DFT results

Ca2Al7 (R-3m), (11-20) surface by r2SCAN meta-GGA -> surface energy σ 0.93 J m⁻²
(010)-oriented In$_{2}$Zr$_{3}$Te$_{6}$ surface (C2/m) by r2SCAN meta-GGA -> r2SCAN-calculated energy of nondissociative adsorption of H$_{2}$ -0.19 eV